We ran r2SCAN+rVV10 on an α-In2Se3-type monolayer of GaInSe2Te (Se-Ga-Te-In-Se from the bottom) (the polar form is the one with its fourfold metal below, uniform polarization reversal at fixed lattice, starting with the fourfold metal below and sixfold above, s is the path length over all atoms) (remark: not checked against measurements; rough, as the gap is nearly or fully closed; the gap closes away from the polar form, so it's sensitive to the k-mesh) and found that its energy change from the starting configuration at s = 4.59 Å is 289.4 meV per 5-atom cell.